CaCo2Ga (space group R-3m) | DFT (r2SCAN) | theoretical energy gap: 0.00 eV
Ni$_2$TeO$_6$ (space group #136) | hybrid DFT (HSE06) | theoretical direct gap E$_g$^dir: 0.77 eV
MnHfF$_6$ (space group #12) | r²SCAN+U+rVV10 | mean Bader effective charge Q$_B$ of Mn: 1.68 e | mean Bader effective charge Q$_B$ of Hf: 2.92 e | mean Bader effective charge Q$_B$ of F: -0.77 e
Li$_2$CuRuF$_8$ (space group #65) | hybrid DFT (HSE06) | theoretical direct gap E$_g$^dir: 2.79 eV